formula & space group & method & result \\
\hline
V$_{12}$Zn$_6$MgO$_{24}$ & P1 & r2SCAN+U shifted to the HSE06 gap & refractive index at 589 nm (at 3° from a) 0.89; refractive index at 589 nm (at 42° from b) 2.31; refractive index at 589 nm (at 22° from c) 2.66 \\
Ca2Pd4Al3 & Cmce & DFT-r2SCAN & resistivity times mean free path along worst axis 22.2 ×10⁻¹⁶ Ω m² \\
YbNiGa4 & Cmcm & DFT-r2SCAN & width of hyperbolic range 0.00 eV; mean interband ε2 from 800 to 2500 nm 56 \\
IrLaP$_2$ & R$\bar{3}$m & DFT-r2SCAN & states at Fermi level with spin-orbit coupling 0.008 per eV per atom; cohesive energy with spin-orbit coupling 5.46 eV/atom \\
ordered GaSb$_{0.75}$As$_{0.25}$ & I$\bar{4}$2m & r2SCAN+rVV10 & hole mass (in the ab plane) 0.31 m_e; hole mass (along c) 0.31 m_e \\
Ag$_2$ICl$_2$ & Immm & r2SCAN+rVV10 & wavelength (dip in reflectance) 420 nm; reflectance (dip in reflectance) 6 % \\
K3Sc(IO3)6 & P-1 & DFT-r2SCAN & formation energy -1.02 eV per atom \\
VAl$_3$Mg$_2$S$_8$ & R$\bar{3}$m & DFT-r2SCAN & electron density of states mass 6.3 m_e; effective density of conduction states at 300 K 4e+20 per cm³; distance to the next conduction band of its spin 0.96 eV; hole mass 9.4 m_e; hole density of states mass 7.3 m_e; effective density of valence states at 300 K 4.9e+20 per cm³ \\